Crystal & Symmetry & System & Theory & Result \\
\hline
Hg2TeS & P-4m2, tetragonal & - & Stillinger-Weber (force field) & excess enthalpy over a mechanical mixture of F-43m HgTe and F-43m HgS 22.96 meV per atom \\
Ca2CuSi & Amm2, orthorhombic & - & OFR2 & theoretical band gap 0.0 eV \\
NbZn2Mg & P4/mmm, tetragonal & - & SevenNet-l3i5 (machine-learned potential) & cell volume per atom 17 Å³/atom \\
Ta6O & C2/m, monoclinic & under biaxial strain of +1.2% in the (001) plane & r²SCAN & min. optical phonon freq. at Γ (imag. as negative) 101.2 cm^-1 \\